At the transition-state theory on r2SCAN+rVV10 level, H2 adsorbed on a full inhibitor layer of bis(dimethylamino)dimethylsilane (bound by SiMe2(NMe2)2 + H* → SiC4H12N* + C2H7N; 2.1 per nm²) on amorphous SiO₂ surface with an OH density of 4.1 nm⁻² (1.45 nm² supercell, gas pressure 10 Pa) (remark: this method missed its lab check on layers' densities and losses; one patch of a glass that a learned potential made; the slab has a lower form) shows a lg θeq for molecular adsorption at 250 °C, with no reactions considered of -8.6.